Simulation summary

We ran LAK + Landauer transport on the Σ17 (410)[001] symmetric tilt grain boundary in bcc Ta (remark: the same calculation in r2SCAN missed its lab check) and found that its resistance-area product is 0.677 fΩ m², its ⟨R⟩, average electron reflection probability is 53.2 % and its Landauer conductance per unit cross-sectional area is 0.7863 ×10¹⁵ S/m².
We ran LAK + Landauer transport on the CsCl-type RuAl(110) / 4 atomic planes of hcp Ru(0001) / CsCl-type RuAl(110) junction (stacking listed from the bottom, 5:10:5 coincidence supercell, up to 3.2% strain, close-packed rows aligned) (remark: the same calculation in r2SCAN missed its lab check on sharp joins of pure metals; an idealized interface) and found that its resistance-area product is 2.20 fΩ m², its ⟨R⟩, average electron reflection probability is 74.9 % and its Landauer conductance per unit cross-sectional area is 0.3408 ×10¹⁵ S/m².
When the Σ3 (112)[1-10] symmetric tilt grain boundary in rock-salt TaC is calculated with PBEsol + Landauer transport (remark: the same calculation in r2SCAN missed its lab check on pure metals' clean boundaries), the resistance-area product is 1.56 fΩ m², the ⟨R⟩, average electron reflection probability is 63.3 % and the Landauer conductance per unit cross-sectional area is 0.4062 ×10¹⁵ S/m².
When the CsCl-type NiAl(110) / 12.1 Cl atoms per nm² / CsCl-type NiAl(110) junction (listed from the bottom up, close-packed rows parallel) is calculated with PBEsol + Landauer transport (remark: the same calculation in r2SCAN missed its lab check on sharp joins of pure metals; an idealized interface; a lower structure may exist), the resistance-area product is 53.7 fΩ m², the ⟨R⟩, average electron reflection probability is 98.2 % and the Landauer conductance per unit cross-sectional area is 0.01830 ×10¹⁵ S/m².
We ran PBEsol + Landauer transport on the Σ11 (110) twist grain boundary in fcc Cu (remark: the same calculation in r2SCAN missed its lab check) and found that its resistance-area product is 0.220 fΩ m², its ⟨R⟩, average electron reflection probability is 20.5 % and its Landauer conductance per unit cross-sectional area is 0.9333 ×10¹⁵ S/m².
We ran PBEsol + Landauer transport on the fcc Cu(111) / fcc Rh(111) junction (listed from the bottom up, matched at 13:12 surface cells, strained by up to 1.1%, each crystal's close-packed rows turned from the last one's by 16°) (remark: the same calculation in r2SCAN missed its lab check; an idealized interface) and found that its resistance-area product is 0.427 fΩ m², its mean electron reflection probability for incidence from the lower Cu is 18.2 %, its mean electron reflectivity seen from the upper Rh is 59.4 % and its Landauer conductance per unit cross-sectional area is 0.9082 ×10¹⁵ S/m².
When fcc Cu(111) leads across roughly 15 Å of liquid-quenched TaN (lowest in energy of 3 small cells sampled, bottom-to-top listing, close-packed rows in parallel, both electrodes aligned) is calculated with r²SCAN + Landauer transport (remark: this method missed its lab check on sharp joins of pure metals; a learned potential made the glass), the resistance-area product is 6.39 fΩ m², the ⟨R⟩, average electron reflection probability is 87.7 % and the Landauer conductance per unit cross-sectional area is 0.1373 ×10¹⁵ S/m².
We ran LAK + Landauer transport on the asymmetric 51.7° grain boundary (6 -8 5)/(2 0 -1) (Σ25) in L12 Al3Sc (remark: the same calculation in r2SCAN missed its lab check on pure metals' clean boundaries) and found that its resistance-area product is 2.07 fΩ m², its mean electron reflectivity seen from the (6 -8 5) grain is 53.0 %, its mean electron reflectivity seen from the (2 0 -1) grain is 54.8 % and its Landauer conductance per unit cross-sectional area is 0.2601 ×10¹⁵ S/m².
When Ni substituting for Si at the asymmetric 104° grain boundary (2 -3 5)/(-1 0 -1) in MnP-type NiSi (lowest arrangement found, 6.33 antisite atoms per nm²) is calculated with LAK + Landauer transport (remark: the same calculation in r2SCAN missed its lab check on pure metals' clean boundaries; may depend on the cell's size; may not be converged), the resistance-area product is 2.82 fΩ m², the mean electron reflectivity seen from the (2 -3 5) grain is 61.3 %, the mean electron reflectivity seen from the (-1 0 -1) grain is 64.0 % and the Landauer conductance per unit cross-sectional area is 0.2223 ×10¹⁵ S/m².
When the Mo-terminated A15 Mo3Si(001) / 7 Cl atoms per nm² / Mo2Si-terminated A15 Mo3Si(001) junction (stacking from bottom to top, close-packed rows parallel) is calculated with PBEsol + Landauer transport (remark: the same calculation in r2SCAN missed its lab check on sharp joins of pure metals; an idealized interface; may not be converged; a lower structure may exist), the resistance-area product is 2.23 fΩ m², the ⟨R⟩, average electron reflection probability is 63.9 % and the Landauer conductance per unit cross-sectional area is 0.2871 ×10¹⁵ S/m².
We ran PBEsol + Landauer transport on the fcc Cu(111) / Mo-terminated A15 Mo3Al(001) junction (listed from the bottom up, matched at 18:4 surface cells, strained by up to 2.2%, close-packed rows parallel) (remark: the same calculation in r2SCAN missed its lab check on sharp joins of pure metals; an idealized interface) and found that its resistance-area product is 2.26 fΩ m², its mean electron reflection probability for incidence from the lower Cu is 75.0 %, its ⟨R⟩ from the top Mo3Al side is 50.5 % and its Landauer conductance per unit cross-sectional area is 0.2782 ×10¹⁵ S/m².
We ran PBEsol with spin–orbit coupling + Landauer transport on the bcc W(110)/N/bcc W(110) junction with 7 N atoms per nm² (stacking from bottom to top, close-packed rows parallel) (remark: the same calculation in r2SCAN missed its lab check on sharp joins of pure metals; an idealized interface) and found that its resistance-area product is 1.27 fΩ m², its ⟨R⟩, average electron reflection probability is 48.6 % and its Landauer conductance per unit cross-sectional area is 0.3839 ×10¹⁵ S/m².